Calculated properties

H-transfer step from adsorbed C2H5 to the Mo(111) surface, C2H5* → CH3CH* + H* by harmonic transition-state theory on RPBE//rev-vdW-DF2 -> 200 °C forward rate constant, log10(k/s⁻¹) 6.6, 300 °C forward rate constant, log10(k/s⁻¹) 7.8, 400 °C forward rate constant, log10(k/s⁻¹) 8.6, log10 of the reverse rate constant in s⁻¹ at 300 °C, per site at unit coverages 5.6
amorphous Al2O3 sandwiched between two Pt(111) electrodes, Pt atom (bonded to 1 Al at 2.45 Å and 9 Pt at 2.68 to 2.97 Å; in the electrode's outer plane) in a stack by LAK ΔSCF on r2SCAN geometries (remark: atoms' shifts narrowly missed their lab check; one small model of the interface) -> Pt 4f core-level shift (CLS) with respect to the mean line inside the electrode 0.18 eV
the gas-phase dissociative electron attachment e⁻ + Et2S → CH3CH2SCH2 + CH3⁻, parent molecule: diethyl sulfide by PBE0-D3(BJ)//ωB97X-D3(BJ) (remark: not checked against measurements) -> minimum energy thermochemically required for the reaction at 0 K 3.42 eV
B2 PdAl (Pm-3m) by LAK (remark: not checked against measurements) -> areal ballistic conductance for transport normal to the (001) plane 0.906 ×10¹⁵ S/m², areal ballistic conductance for transport normal to the (110) plane 0.921 ×10¹⁵ S/m², areal ballistic conductance for transport normal to the (111) plane 0.952 ×10¹⁵ S/m², direction-averaged specific Sharvin conductance 0.924 ×10¹⁵ S/m²